{"formula": "the gas-phase dissociative ionization e⁻ + SI → S + I⁺ + 2 e⁻", "xc": "CCSD(T)//ωB97X-D3(BJ)", "remark": "not checked against measurements", "0 K thermochemical limit for the reaction [eV]": 12.35}
{"formula": "cobalt disilicide", "sg": "Fm-3m", "case": "freestanding 1.23 nm thick membrane with (111) surface orientation, made, 12 atomic planes, both surfaces ending in Si 0.77 Å above the adjacent Co plane as cut, ordered Cl overlayer adsorbed on the upper surface at a coverage of 8.2 atoms nm⁻²", "xc": "r2SCAN meta-GGA", "Cl height above the topmost atom of the film [Å]": 2.06, "closest contact distance from adsorbed chlorine to any silicon atom [Å]": 2.06}
{"formula": "clean W(110)", "case": "(cyclopentadienyl)tris(dimethylamido)hafnium adsorbed on a full inhibitor layer of (dimethylamino)trimethylsilane (bound by SiMe3(NMe2) → SiC5H14N* + ½ H2; 2.0 per nm²), at a gas pressure of 10 Pa, in a 1.48 nm² simulation cell", "xc": "transition-state theory on rev-vdW-DF2//r²SCAN+rVV10", "remark": "not checked against measurements; with estimated vibrations", "log10(equilibrium coverage) of the molecularly adsorbed species at 250 °C, as a fraction of sites and with reactions neglected": -10.3}
{"formula": "reaction Ni(iPr-amd)* → Ni* + iPr-amd* on Si-terminated NiSi2(111)", "case": "iPr-amd: N,N'-diisopropylacetamidinate", "xc": "rev-vdW-DF2", "remark": "this method missed its lab check; the surface itself rearranges; the barrier may be too low, as DFT didn't follow the whole path", "energy barrier for the surface reaction from the adsorbed initial state [eV]": 1.52}
{"formula": "the aqueous equilibrium [Ag(CN)2]⁻ + CN⁻ ⇌ [Ag(CN)3]²⁻", "case": "ligand, in any protonation state: cyanide", "xc": "ωB97M-V/SMD//B3LYP-D4 with no outer waters", "remark": "this method missed its lab check; the method's mean absolute error on like measurements is 8.1 log units", "log10 of the association constant at 25 °C": 1.6, "standard Gibbs free energy of reaction at 25 °C [kJ mol⁻¹]": -9.0}
{"formula": "gaseous CH3CF2", "case": "name: 1,1-difluoroethyl radical", "xc": "binary-encounter-Bethe (BEB) theory on Hartree-Fock orbitals with an ωB97M-V threshold", "remark": "not checked against measurements", "electron ionization (EI) cross-section peak energy [eV]": 101}
{"formula": "rutile TiO2 supercell (8 formula units) containing 1 interstitial H plus 1 Al substituting for Ti", "case": "lowest-energy configuration found, (110) film under -2% biaxial strain, space group P1, ideal rutile axes with a ≤ b", "xc": "r²SCAN+rVV10", "remark": "not checked against measurements; undoped rutile TiO2 comes out much too soft; includes local shifts around the defects", "average Ti polar off-centering along a [Å]": 0.051, "average polar displacement of Ti along b [Å]": 0.039, "average polar displacement of Ti along c [Å]": 0.044}
{"formula": "amorphous In-Ga-Zn oxide (In:Ga:Zn = 2:1:2)", "case": "O atom (bonded to 2 Ga and 1 Zn; 2.58 Å from the defect) at interstitial H (charge -1; as H on metal; nearest metals Ga at 1.6 Å, Ga at 2.1 Å, Zn at 2.9 Å, Ga at 3.2 Å and Ga at 3.2 Å)", "xc": "r2SCAN meta-GGA", "remark": "such values missed their lab check; a learned potential made the glass; usually not the lowest form at this charge", "¹⁷O quadrupole coupling constant (C_Q) [MHz]": 4.63, "EFG tensor asymmetry": 0.52}
{"formula": "AlCl3 adsorbed on Al-terminated RuAl(100)", "xc": "optB88-vdW//rev-vdW-DF2", "remark": "the same calculation in rev-vdW-DF2 missed its lab check", "adsorption energy, with more negative values meaning stronger binding [eV]": -2.57, "formation energy relative to Al(s), HCl(g) and H2(g) [eV]": -5.86}
{"formula": "amorphous InGaZnO4 of low density (5.24 g/cm³)", "case": "Zn atom (bonded to 3 O; to 4 O without the defect; 2.60 Å from the defect) at interstitial H (charge -1; as a hydroxyl; nearest metals Ga at 2.3 Å, Zn at 2.6 Å, Ga at 2.7 Å, Ga at 3.0 Å and In at 3.6 Å)", "xc": "r2SCAN meta-GGA", "remark": "not checked against measurements; a learned potential made the glass; metals trap two of the electrons, and in HSE06 such forms are almost never as stable as charge +1; without the cell's charged background, about 0.2 eV higher per unit of positive charge; with the core hole its sign may differ", "initial-state ΔBE(Zn 1s) vs. the Zn mean in the defect-free film [eV]": 0.69, "initial-state contribution to the Zn 1s binding energy shift, referenced to the same atom with no defect present [eV]": 0.48}
{"formula": "a free-standing (110) film of 6 cation layers cut from tetragonal (P42/nmc) HfO2", "case": "indexed on a 3.6 × 3.6 × 5.2 Å cell, with 4 H2O taken up on each face per 26 Å² cell", "xc": "HSE06 on r²SCAN+rVV10 geometries", "remark": "not checked against measurements", "excess energy over the bulk monoclinic (P21/c) polymorph and free H2O molecules at 0 K [meV per cation]": -63.2, "ΔE_bulk of the parent phase relative to the m-phase (P21/c) [meV per cation]": 154.7}
{"formula": "F-terminated Si(111) (one F per surface Si atom)", "case": "etch step (*Si)2SiF2 + H2O(g) → (*Si)SiF2(OH) + *SiH (H2O breaking the Si-Si back bond; once the site has reacted with 1 F2), 1.15 nm² supercell", "xc": "HSE06-D3(BJ)//r²SCAN+rVV10", "remark": "an adsorbed atom starts beneath the surface; its k-points omit Γ, so the gap may be too wide; the saddle covers only a later part of the step", "calculated HOMO–LUMO gap of the thin slab at the transition state, including surface states [eV]": 1.34}
{"formula": "Sn-substituted InAs (F-43m, 3.7% Sn occupancy on the In site, 6.6×10²⁰ cm⁻³)", "case": "without spin-orbit coupling, r2SCAN+rVV10 cell size and shape kept as before doping, periodically spaced neutral dopants", "xc": "HSE06 on r²SCAN geometries", "remark": "this method missed its lab check; the Fermi level is uncertain; the sampled k-points may miss some valleys", "height of the Fermi level above the valence band top [eV]": 1.707, "optical band gap widening [eV]": 1.436}
{"formula": "the reaction CH3NHC* → CH2NHC* + H* on Ni-terminated δ-Ni2Si(100) (axes b < a < c)", "xc": "harmonic transition-state theory on rev-vdW-DF2", "remark": "this method missed its lab check on barriers", "lg(k_fwd/s⁻¹) at 200 °C": 3.4, "lg(k_fwd/s⁻¹) at 300 °C": 5.0, "lg(k_fwd/s⁻¹) at 400 °C": 6.2, "lg(k_rev/s⁻¹) at 300 °C, site-normalised, unit coverages": 9.7}
{"formula": "gas-phase oxidative addition Rh(C2H4)(acac) + SiH2Cl2 → Rh(SiH2Cl)(C2H4)(acac)Cl", "case": "acac: acetylacetonate", "xc": "r²SCAN-D4//ωB97X-D3(BJ)", "remark": "the same calculation in ωB97M-V missed its lab check on activation energies", "enthalpy of activation at 298 K (singlet pathway, from separated reactants) [kJ mol⁻¹]": -103.2}
{"formula": "vanadium", "sg": "Im-3m", "experiment": "cohesive energy = 120 kcal/mol (298 K)", "xc": "DFT (PBEsol)", "energy of cohesion [eV/atom]": 5.97}
{"formula": "SeH(SiH3)⁺ → SiH3⁺ + SeH (gas phase)", "xc": "ωB97M-V//ωB97X-D3(BJ)", "remark": "not checked against measurements", "dissociation energy D_0 [eV]": 2.07}
{"formula": "the reaction CH3N(CH3)CH2CH2NCH3* → CH3N(CH3)CH2CH2NCH2* + H* on Ni/Si-terminated NiSi(111)", "xc": "harmonic transition-state theory on optB88-vdW//rev-vdW-DF2", "remark": "the same calculation in rev-vdW-DF2 missed its lab check on barriers", "lg(k_fwd/s⁻¹) at 200 °C": 4.2, "lg(k_fwd/s⁻¹) at 300 °C": 5.7, "lg(k_fwd/s⁻¹) at 400 °C": 6.7, "lg(k_rev/s⁻¹) at 300 °C, site-normalised, unit coverages": 3.7}
{"formula": "gas-phase ion-pair formation e⁻ + MoCpCl(CO)3 → MoCpCl(CO)2⁻ + CO⁺ + e⁻", "xc": "B2GP-PLYP-D3(BJ)//ωB97X-D3(BJ)", "remark": "not checked against measurements", "0 K thermochemical limit for the reaction [eV]": 13.13}
{"formula": "CuAl", "sg": "C2/m", "case": "Mg on the Cu site, copper site, Wyckoff 2a, monoclinic angle β = 125°", "xc": "RPBE", "remark": "not checked against measurements", "formation energy relative to the most stable Mg site in the extreme Cu-rich limit, where a native defect has zero formation energy [eV]": 1.21, "formation energy relative to the most stable Mg site in the extreme Al-rich limit, where a native defect has zero formation energy [eV]": 0.41, "defect formation energy relative to the lowest-energy Mg site, with chemical potentials halfway between their extremes [eV]": 0.81}
{"formula": "the reaction CH3O* → CH3* + O* on Ru(0001)", "xc": "optB88-vdW//rev-vdW-DF2", "remark": "not checked against measurements", "ΔE of reaction with adsorbates at infinite separation [eV]": -0.88}
{"formula": "Sb on the Si site at the coincidence interface between B20 CoSi(001) and Ti-terminated TiN(111)", "case": "substituting for Si 1.0 Å from the interface plane, one solute atom per 1.15 nm², matched at 6:15 surface cells, rotated by 0°, TiN strained by 1.5% and -2.4%", "xc": "r2SCAN meta-GGA", "remark": "not checked against measurements; an idealized interface, with no sites tried inside the TiN; the host has moments that may be an artifact; the interface was relaxed in a higher electronic state", "E_seg vs. substitutional solute in bulk CoSi (E_seg < 0: segregation favored) [eV]": -0.85}
{"formula": "beta-Si3N4", "sg": "P63/m", "case": "Pt on Si's site, charge -1, spin 1/2, about C1 symmetry, nucleus: Pt with 4 N at 1.97 to 2.12 Å, part of the defect and with the most spin", "xc": "DD-PBE0 on HSE06 geometries", "remark": "transition-metal guests' couplings missed their lab check; much of the isotropic part may be the PAW potential's error; the orbital term is left out, and may be large", "isotropic ¹⁹⁵Pt hyperfine coupling constant A_iso [MHz]": -514}
{"formula": "hydrogen adatom on iodine-precovered iridium (111) (3.9 × 10¹⁴ I atoms/cm²)", "case": "1.03 nm² surface supercell", "xc": "RPBE//rev-vdW-DF2", "remark": "the same calculation in rev-vdW-DF2 missed its lab check on clean surfaces", "E_form (ref. H2(g)) [eV]": -0.25, "change in adsorption energy relative to the clean surface (positive = weaker binding) [eV]": 0.12}